DFT results

Formula	Symmetry	Case	Functional	Surface energy σ [J m⁻²]
Au1 Ca2 N1	Cmcm	(110) surface, 6.8 Å thick layer	PET-OMat-S (machine-learned potential)	0.91